[HSE06 hybrid DFT] Cs2Cd3TeS3 (Pna2_1): calculated bandgap energy = 2.84 eV
[r2SCAN meta-GGA] Zn20W6ON24Te (P3): calculated bandgap energy = 2.44 eV
[HSE06+D3] Ga2SeS (R3m): calculated bandgap energy = 1.91 eV
[r2SCAN+rVV10] Ba2HfO4 (I4/mmm): calculated bandgap energy = 3.77 eV
[r2SCAN meta-GGA] Na2HgGeO4 (C2/c): calculated bandgap energy = 1.63 eV
[HSE06 hybrid DFT] RbScTe2 (P-3m1): calculated bandgap energy = 1.63 eV
[HSEsol] Bi12CuIn19O48 (P-1): calculated bandgap energy = 1.97 eV
[HSE06 hybrid DFT] Cs4K3Mg6F19 (I4/mmm): calculated bandgap energy = 8.65 eV
[HSE06 hybrid DFT] Ra2GeO4 (Pbam): calculated bandgap energy = 4.87 eV
[HSE06 hybrid DFT] Cu2ScGaO4 (P2/m): calculated bandgap energy = 2.91 eV
[G0W0 with spin-orbit coupling] AgInAl2As2S2 (P-4m2): calculated bandgap energy = 1.87 eV
[HSE06 hybrid DFT] La12UIr5O36 (P-1): calculated bandgap energy = 1.94 eV
[r2SCAN+rVV10] SrBi4S7 (Cm): calculated bandgap energy = 1.29 eV
[HSE06 hybrid DFT] Cs2SiSb2 (C2/c): calculated bandgap energy = 1.23 eV
[HSE06 hybrid DFT] FePtP6 (Pn-3): calculated bandgap energy = 0.50 eV
[HSE06+D3] LiLaCu2Se3 (Pnma): calculated bandgap energy = 1.73 eV
[HSE06 hybrid DFT] MgBeSe2 (Pna2_1): calculated bandgap energy = 4.12 eV
[r2SCAN0] YMg16Si7O31F (R3m): calculated bandgap energy = 8.04 eV
[HSE06 hybrid DFT] CuBe2GaTe4 (I-42m): calculated bandgap energy = 1.61 eV
[HSE06 hybrid DFT] LiZn3InS5 (P1): calculated bandgap energy = 3.20 eV
[r2SCAN meta-GGA] NbBi (I-4): calculated bandgap energy = 0.00 eV
[r2SCAN+rVV10] KNaCdTe2 (Cmc2_1): calculated bandgap energy = 1.75 eV
[DD-RSH-CAM with spin-orbit coupling] LiSrCdAsS (P-3m1): calculated bandgap energy = 2.14 eV
[DD-r2SCANH with spin-orbit coupling] kyawthuite (BiSbO4) (C2/c): calculated bandgap energy = 4.83 eV